Simulation summary

At the LDA level, wurtzite AlN with Sc on 25% of the cation sites, with the dopants filling whole columns along c (stress-free, Al36Sc12N48 cell, uniform polarization reversal through the layered hexagonal structure) shows a spontaneous polarization (half the charge switched along c) of 116.5 μC/cm².

At the binary-encounter-Bethe (BEB) theory on Hartree-Fock orbitals with an ωB97M-V threshold level, gaseous SOF4 (name: thionyl tetrafluoride) (remark: not checked against measurements) shows a peak total electron-impact ionization cross section of 6.99 Å² and an electron energy at the peak of the ionization cross section of 124 eV.

At the rev-vdW-DF2 level, the band of the bend of OH bonded to two Al (the 2nd highest in wavenumber of 3 such; one mode per cell) at the reacting site before the step O-H* + Hf(MeCp)2Me(OMe) → O-Hf(MeCp)2(OMe)* + CH4 on OH-terminated α-Al₂O₃(0001) with 15.3 bridging OH nm⁻² (1.4 nm² surface cell) (remark: such values missed their lab check in r2SCAN+rVV10; less sure, as it couples to atoms that were held) shows a harmonic wavenumber of 791 cm-1.

According to transition-state theory on HSE06-D3(BJ)//r2SCAN+rVV10, HfCl4 adsorbed on a full inhibitor layer of aniline (bound by aniline → C6H6N* + H*; 1.4 per nm²), less one molecule per cell, on dehydrated a-SiO₂ (1.4 free OH nm⁻², strained and exposed Si) (surface cell area 1.45 nm², p = 10 Pa) (remark: not checked against measurements; one patch of a glass that a learned potential made; the slab has a lower form; with estimated vibrations) has a log10 of the equilibrium fractional coverage by the intact molecule, ignoring reactions (250 °C) of -0.1.

According to r²SCAN, an In atom (neighbours O at 2.12, 2.17, 2.19 and 2.22 Å; H at 1.83 Å; nearest metal In at 3.13 Å; 1.83 Å from the defect) at an O vacancy holding one H (charge +1; as H on metal; the missing O was bonded to 3 In; nearest metals In at 2.1 Å, In at 2.3 Å, In at 3.1 Å, In at 3.7 Å and In at 3.9 Å) in a-In₂O₃ (remark: such values missed their lab check, which had only other elements; a learned potential made the glass; includes a lasting rearrangement of the glass) has a quadrupole coupling C_Q of ¹¹⁵In of 150 MHz and a field-gradient asymmetry η of 0.58.

At the ωB97X-D3(BJ) level, the gas-phase silylation Al(CH3)3 + Si2H6 → Al(SiH3)(CH3)2 + SiH3CH3 shows a reaction entropy at 298 K and 1 bar of 13.9 J/(mol K) and a zero-point contribution to the reaction enthalpy of 3.2 kJ/mol.

According to rev-vdW-DF2//r2SCAN+rVV10, SiMe4 adsorbed on bare anatase TiO2(101) (molecularly adsorbed at 0.86 per nm²) (remark: not checked against measurements) has an adsorption energy (negative if bound) of -0.51 eV.

At the transition-state theory on rev-vdW-DF2//r2SCAN+rVV10 level, the reaction Ru(tmm)(CO)3 → C7H5O3Ru* + H* (by C-H scission; Ru(tmm)(CO)3 = tricarbonyl(trimethylenemethane)ruthenium) at a full inhibitor layer of acetic acid (bound by AcOH → C2H3O2* + ½ H2; 6.8 per nm²) on Co(0001) (clean surface) (surface cell area 1.47 nm², p = 10 Pa) (remark: not checked against measurements; an unconfirmed saddle; the inhibitors move aside, over an unknown barrier; with estimated vibrations) shows a log10 of the rate constant of the reaction from the adsorbed state in s⁻¹ (250 °C) of -14.6.